formula	symmetry	system	theory	remark	result
WO(P2O7)	C2/m	S on O's site, site 4i at 0.01 0 0.76, in the growth that favours it most	r2SCAN+rVV10 with HSE06 band edges	further charges may be stable	defect formation energy of the +2 charge state for E$_{F}$ at the valence band edge -1.42 eV; defect formation energy of the 0 charge state for E$_{F}$ at the valence band edge 0.55 eV
Cd$_{0.125}$Mg$_{0.875}$GeAs$_{2}$	#122	random-alloy phase	r2SCAN+rVV10	-	mixing enthalpy ΔH$_{mix}$ -0.2 meV atom⁻¹; Ω (regular solution model) -0.006 eV per shared site; density 4.37 g cm⁻³; relative volume of mixing ΔV$_{mix}$/V$_{Vegard}$ 0.0 %